First-principles data

[HSEsol] LiCuHf4S8 (F-43m, no. 216): theoretical energy band gap = 0.00 eV